Calculated properties

Ru (P63/mmc), solute W on the (0001) surface, unreconstructed, with the A step (close-packed, with a square microfacet), on the vicinal (01-19) surface with terraces 10.5 Å wide on average, between A and B steps in turn, one W per 8.1 Å of step, with W attached to the step as an adatom / r²SCAN+rVV10 on rescaled PBEsol geometries / magnetic moment of W 0.0 μB
Rh (Fm-3m, cubic), W solute atom at the (111) surface, unreconstructed stepped (332) surface, 12.3 Å wide terraces, close-packed B steps with triangular microfacets, one first-layer Rh at the step bottom replaced by W every 8.0 Å along the step / RPBE on rescaled PBEsol geometries / magnetic moment of W 0.0 μB